First-principles data

r2SCAN+U run on columbite CoNb₂O₆, at 600 K finished: 100 × F_cubic/F_harmonic at classical thermal displacements = 21, four-phonon scattering as a percentage of all scattering of heat-carrying phonons = 8, tunnelling contribution as a percentage of thermal conductivity = 29
r²SCAN run on Ca2WO5 (space group C2), at 300 K finished: 100 × F_cubic/F_harmonic at classical thermal displacements = 15, four-phonon scattering as a percentage of all scattering of heat-carrying phonons = 10, tunnelling contribution as a percentage of thermal conductivity = 5
r²SCAN run on ZnAl2O4 spinel (space group Fd-3m), at 300 K finished: 100 × F_cubic/F_harmonic at classical thermal displacements = 12, four-phonon scattering as a percentage of all scattering of heat-carrying phonons = 3, tunnelling contribution as a percentage of thermal conductivity = 3
r²SCAN run on monoclinic LiDyP₄O₁₂ (space group C2/c), at 300 K finished: 100 × F_cubic/F_harmonic at classical thermal displacements = 13, four-phonon scattering as a percentage of all scattering of heat-carrying phonons = 14, tunnelling contribution as a percentage of thermal conductivity = 12